Calculated properties

formula; space group; functional; electronic density of states near the Fermi level (within about 0.4 eV) [states/eV per atom]; largest local spin magnetic moment μ_spin [Bohr magnetons]
orthorhombic ZrCrP; Pnma; DFT (LDA); 0.869; 1.419